Relaxed structures from a DFT study of these cases, among others:
- a bilayer of BiTeBr (Te-Bi-Br from the bottom) in AbC AcB stacking; sites lettered from the bottom, anions in capitals
- a bilayer of BiTeBr (Te-Bi-Br from the bottom) in AbC BaC stacking; sites lettered from the bottom, anions in capitals
- a bilayer of BiTeBr (Te-Bi-Br from the bottom) midway between AbC AcB and AbC BaC stacking; sites lettered from the bottom, anions in capitals
- a bilayer of BiTeBr (Te-Bi-Br from the bottom) in AbC CbA stacking; sites lettered from the bottom, anions in capitals
- a bilayer of BiTeBr (Te-Bi-Br from the bottom) sliding from AbC AcB to AbC BaC stacking; sites lettered from the bottom, anions in capitals
- a bilayer of BiTeBr (Te-Bi-Br from the bottom) with its upper layer shifted 1/6 of the cell's long diagonal from AbC CbA stacking; sites lettered from the bottom, anions in capitals
- a bilayer of BiTeBr (Te-Bi-Br from the bottom) with its upper layer shifted 5/12 of the cell's long diagonal from AbC CbA stacking; sites lettered from the bottom, anions in capitals
- a bilayer of BiTeBr (Te-Bi-Br from the bottom) with its upper layer shifted 7/12 of the cell's long diagonal from AbC CbA stacking; sites lettered from the bottom, anions in capitals

They can include metastable forms, forms that only their symmetry keeps from distorting, and reference structures, such as a clean host or a free molecule. Many lattices were held, and may come from another functional.

A free-standing sheet (2 Bi, 2 Br and 2 Te atoms), relaxed in r2SCAN+rVV10:
6
Lattice="3.7034 -2.1382 0 3.7034 2.1382 0 0 0 25" pbc="T T F"
Te 0 0 6.942
Bi 2.469 0 8.697
Br 4.938 0 10.526
Te 4.938 0 14.474
Bi 2.469 0 16.231
Br 0 0 18.058

A free-standing sheet (2 Bi, 2 Br and 2 Te atoms), relaxed in r2SCAN+rVV10 with the layers' lateral shift held:
6
Lattice="3.7034 -2.1382 0 3.7034 2.1382 0 0 0 25" pbc="T T F"
Te 0.004 0 7.095
Bi 2.482 0 8.85
Br 4.921 0 10.68
Te 6.177 0 14.321
Bi 3.701 0 16.078
Br 1.233 0 17.905

A free-standing sheet (2 Bi, 2 Br and 2 Te atoms), relaxed in r2SCAN+rVV10:
6
Lattice="3.7034 -2.1382 0 3.7034 2.1382 0 0 0 25" pbc="T T F"
Te 0 0 7.322
Bi 2.469 0 9.077
Br 4.938 0 10.906
Te 0 0 14.094
Bi 4.938 0 15.851
Br 2.469 0 17.679

A free-standing sheet (2 Bi, 2 Br and 2 Te atoms), relaxed in r2SCAN+rVV10 with the layers' lateral shift held:
6
Lattice="3.7034 -2.1382 0 3.7034 2.1382 0 0 0 25" pbc="T T F"
Te 7.404 0 7.284
Bi 2.461 0 9.038
Br 4.948 0 10.868
Te 0.615 0 14.132
Bi 5.554 0 15.889
Br 3.09 0 17.717

A free-standing sheet (2 Bi, 2 Br and 2 Te atoms), relaxed in r2SCAN+rVV10 with the layers' lateral shift held:
6
Lattice="3.7034 -2.1382 0 3.7034 2.1382 0 0 0 25" pbc="T T F"
Te 0 0 7.257
Bi 2.466 0 9.012
Br 4.941 0 10.841
Te 1.235 0 14.159
Bi 6.168 0 15.916
Br 3.707 0 17.744

A free-standing sheet (2 Bi, 2 Br and 2 Te atoms), relaxed in r2SCAN+rVV10 with the layers' lateral shift held:
6
Lattice="3.7034 -2.1382 0 3.7034 2.1382 0 0 0 25" pbc="T T F"
Te 0.002 0 7.298
Bi 2.472 0 9.052
Br 4.933 0 10.88
Te 1.855 0 14.119
Bi 6.785 0 15.876
Br 4.323 0 17.703

A free-standing sheet (2 Bi, 2 Br and 2 Te atoms), relaxed in r2SCAN+rVV10:
6
Lattice="3.7034 -2.1382 0 3.7034 2.1382 0 0 0 25" pbc="T T F"
Te 0 0 7.343
Bi 2.469 0 9.098
Br 4.938 0 10.926
Te 2.469 0 14.074
Bi 0 0 15.829
Br 4.938 0 17.658

A free-standing sheet (2 Bi, 2 Br and 2 Te atoms), relaxed in r2SCAN+rVV10 with the layers' lateral shift held:
6
Lattice="3.7034 -2.1382 0 3.7034 2.1382 0 0 0 25" pbc="T T F"
Te 7.403 0 7.096
Bi 2.457 0 8.851
Br 4.954 0 10.681
Te 3.699 0 14.32
Bi 1.239 0 16.077
Br 6.172 0 17.904

A free-standing sheet (2 Bi, 2 Br and 2 Te atoms), relaxed in rev-vdW-DF2:
6
Lattice="3.7058 -2.1395 0 3.7058 2.1395 0 0 0 25" pbc="T T F"
Te 0 0 6.952
Bi 2.471 0 8.727
Br 4.941 0 10.574
Te 4.941 0 14.428
Bi 2.471 0 16.207
Br 0 0 18.048

A free-standing sheet (2 Bi, 2 Br and 2 Te atoms), relaxed in rev-vdW-DF2 with the layers' lateral shift held:
6
Lattice="3.7058 -2.1395 0 3.7058 2.1395 0 0 0 25" pbc="T T F"
Te 0.004 0 7.102
Bi 2.484 0 8.877
Br 4.923 0 10.724
Te 6.181 0 14.278
Bi 3.703 0 16.057
Br 1.233 0 17.898

A free-standing sheet (2 Bi, 2 Br and 2 Te atoms), relaxed in rev-vdW-DF2:
6
Lattice="3.7058 -2.1395 0 3.7058 2.1395 0 0 0 25" pbc="T T F"
Te 0 0 7.331
Bi 2.471 0 9.106
Br 4.941 0 10.951
Te 0 0 14.049
Bi 4.941 0 15.828
Br 2.471 0 17.67

A free-standing sheet (2 Bi, 2 Br and 2 Te atoms), relaxed in rev-vdW-DF2 with the layers' lateral shift held:
6
Lattice="3.7058 -2.1395 0 3.7058 2.1395 0 0 0 25" pbc="T T F"
Te 7.409 0 7.292
Bi 2.462 0 9.067
Br 4.952 0 10.913
Te 0.615 0 14.088
Bi 5.557 0 15.867
Br 3.092 0 17.709

A free-standing sheet (2 Bi, 2 Br and 2 Te atoms), relaxed in rev-vdW-DF2 with the layers' lateral shift held:
6
Lattice="3.7058 -2.1395 0 3.7058 2.1395 0 0 0 25" pbc="T T F"
Te 0 0 7.266
Bi 2.468 0 9.041
Br 4.944 0 10.887
Te 1.235 0 14.115
Bi 6.173 0 15.893
Br 3.709 0 17.735

A free-standing sheet (2 Bi, 2 Br and 2 Te atoms), relaxed in rev-vdW-DF2 with the layers' lateral shift held:
6
Lattice="3.7058 -2.1395 0 3.7058 2.1395 0 0 0 25" pbc="T T F"
Te 0.002 0 7.304
Bi 2.474 0 9.079
Br 4.935 0 10.925
Te 1.856 0 14.077
Bi 6.788 0 15.855
Br 4.326 0 17.697

A free-standing sheet (2 Bi, 2 Br and 2 Te atoms), relaxed in rev-vdW-DF2:
6
Lattice="3.7058 -2.1395 0 3.7058 2.1395 0 0 0 25" pbc="T T F"
Te 0 0 7.352
Bi 2.471 0 9.127
Br 4.941 0 10.973
Te 2.471 0 14.029
Bi 0 0 15.806
Br 4.941 0 17.649

A free-standing sheet (2 Bi, 2 Br and 2 Te atoms), relaxed in rev-vdW-DF2 with the layers' lateral shift held:
6
Lattice="3.7058 -2.1395 0 3.7058 2.1395 0 0 0 25" pbc="T T F"
Te 7.407 0 7.103
Bi 2.459 0 8.878
Br 4.957 0 10.725
Te 3.701 0 14.277
Bi 1.24 0 16.056
Br 6.176 0 17.897

A free-standing sheet (2 Bi, 2 Br and 2 Te atoms), relaxed in optB86b-vdW:
6
Lattice="3.6939 -2.1327 0 3.6939 2.1327 0 0 0 25" pbc="T T F"
Te 0 0 6.949
Bi 2.463 0 8.728
Br 4.925 0 10.578
Te 4.925 0 14.424
Bi 2.463 0 16.206
Br 0 0 18.05

A free-standing sheet (2 Bi, 2 Br and 2 Te atoms), relaxed in optB86b-vdW with the layers' lateral shift held:
6
Lattice="3.6939 -2.1327 0 3.6939 2.1327 0 0 0 25" pbc="T T F"
Te 0.005 0 7.098
Bi 2.477 0 8.877
Br 4.906 0 10.727
Te 6.162 0 14.275
Bi 3.691 0 16.057
Br 1.229 0 17.902

A free-standing sheet (2 Bi, 2 Br and 2 Te atoms), relaxed in optB86b-vdW:
6
Lattice="3.6939 -2.1327 0 3.6939 2.1327 0 0 0 25" pbc="T T F"
Te 0 0 7.324
Bi 2.463 0 9.102
Br 4.925 0 10.951
Te 0 0 14.05
Bi 4.925 0 15.832
Br 2.463 0 17.677

A free-standing sheet (2 Bi, 2 Br and 2 Te atoms), relaxed in optB86b-vdW with the layers' lateral shift held:
6
Lattice="3.6939 -2.1327 0 3.6939 2.1327 0 0 0 25" pbc="T T F"
Te 7.386 0 7.284
Bi 2.455 0 9.063
Br 4.935 0 10.912
Te 0.614 0 14.089
Bi 5.539 0 15.871
Br 3.082 0 17.716

A free-standing sheet (2 Bi, 2 Br and 2 Te atoms), relaxed in optB86b-vdW with the layers' lateral shift held:
6
Lattice="3.6939 -2.1327 0 3.6939 2.1327 0 0 0 25" pbc="T T F"
Te 0 0 7.258
Bi 2.46 0 9.037
Br 4.928 0 10.886
Te 1.232 0 14.116
Bi 6.153 0 15.898
Br 3.697 0 17.743

A free-standing sheet (2 Bi, 2 Br and 2 Te atoms), relaxed in optB86b-vdW with the layers' lateral shift held:
6
Lattice="3.6939 -2.1327 0 3.6939 2.1327 0 0 0 25" pbc="T T F"
Te 0.002 0 7.296
Bi 2.465 0 9.075
Br 4.92 0 10.924
Te 1.85 0 14.078
Bi 6.768 0 15.859
Br 4.311 0 17.704

A free-standing sheet (2 Bi, 2 Br and 2 Te atoms), relaxed in optB86b-vdW:
6
Lattice="3.6939 -2.1327 0 3.6939 2.1327 0 0 0 25" pbc="T T F"
Te 0 0 7.342
Bi 2.463 0 9.121
Br 4.925 0 10.971
Te 2.463 0 14.032
Bi 0 0 15.812
Br 4.925 0 17.659

A free-standing sheet (2 Bi, 2 Br and 2 Te atoms), relaxed in optB86b-vdW with the layers' lateral shift held:
6
Lattice="3.6939 -2.1327 0 3.6939 2.1327 0 0 0 25" pbc="T T F"
Te 7.383 0 7.099
Bi 2.45 0 8.878
Br 4.942 0 10.728
Te 3.689 0 14.274
Bi 1.236 0 16.057
Br 6.157 0 17.901

A free-standing sheet (2 Bi, 2 Br and 2 Te atoms), relaxed in LDA:
6
Lattice="3.6467 -2.1054 0 3.6467 2.1054 0 0 0 25" pbc="T T F"
Te 0 0 7.083
Bi 2.431 0 8.837
Br 4.862 0 10.641
Te 4.862 0 14.363
Bi 2.431 0 16.123
Br 0 0 17.916

A free-standing sheet (2 Bi, 2 Br and 2 Te atoms), relaxed in LDA with the layers' lateral shift held:
6
Lattice="3.6467 -2.1054 0 3.6467 2.1054 0 0 0 25" pbc="T T F"
Te 0.003 0 7.229
Bi 2.442 0 8.983
Br 4.848 0 10.788
Te 6.081 0 14.216
Bi 3.644 0 15.977
Br 1.215 0 17.77

A free-standing sheet (2 Bi, 2 Br and 2 Te atoms), relaxed in LDA:
6
Lattice="3.6467 -2.1054 0 3.6467 2.1054 0 0 0 25" pbc="T T F"
Te 0 0 7.474
Bi 2.431 0 9.229
Br 4.862 0 11.037
Te 0 0 13.968
Bi 4.862 0 15.73
Br 2.431 0 17.525

A free-standing sheet (2 Bi, 2 Br and 2 Te atoms), relaxed in LDA with the layers' lateral shift held:
6
Lattice="3.6467 -2.1054 0 3.6467 2.1054 0 0 0 25" pbc="T T F"
Te 7.292 0 7.435
Bi 2.424 0 9.19
Br 4.872 0 10.997
Te 0.606 0 14.009
Bi 5.468 0 15.769
Br 3.042 0 17.564

A free-standing sheet (2 Bi, 2 Br and 2 Te atoms), relaxed in LDA with the layers' lateral shift held:
6
Lattice="3.6467 -2.1054 0 3.6467 2.1054 0 0 0 25" pbc="T T F"
Te 0 0 7.408
Bi 2.428 0 9.163
Br 4.865 0 10.969
Te 1.216 0 14.036
Bi 6.074 0 15.797
Br 3.651 0 17.591

A free-standing sheet (2 Bi, 2 Br and 2 Te atoms), relaxed in LDA with the layers' lateral shift held:
6
Lattice="3.6467 -2.1054 0 3.6467 2.1054 0 0 0 25" pbc="T T F"
Te 0.002 0 7.451
Bi 2.434 0 9.206
Br 4.857 0 11.012
Te 1.826 0 13.993
Bi 6.68 0 15.753
Br 4.258 0 17.549

A free-standing sheet (2 Bi, 2 Br and 2 Te atoms), relaxed in LDA:
6
Lattice="3.6467 -2.1054 0 3.6467 2.1054 0 0 0 25" pbc="T T F"
Te 0 0 7.504
Bi 2.431 0 9.259
Br 4.862 0 11.066
Te 2.431 0 13.939
Bi 0 0 15.699
Br 4.862 0 17.496

A free-standing sheet (2 Bi, 2 Br and 2 Te atoms), relaxed in LDA with the layers' lateral shift held:
6
Lattice="3.6467 -2.1054 0 3.6467 2.1054 0 0 0 25" pbc="T T F"
Te 7.291 0 7.23
Bi 2.422 0 8.984
Br 4.874 0 10.789
Te 3.644 0 14.215
Bi 1.22 0 15.976
Br 6.076 0 17.769

A free-standing sheet (2 Bi, 2 Br and 2 Te atoms), relaxed in r2SCAN+rVV10 with the layers' lateral shift held:
6
Lattice="3.7034 -2.1382 0 3.7034 2.1382 0 0 0 25" pbc="T T F"
Te 3.703 2.133 7.185
Bi 2.466 -0.012 8.94
Br 4.941 0.017 10.769
Te 1.235 0.529 14.23
Bi 6.169 0.538 15.987
Br 3.707 0.536 17.815
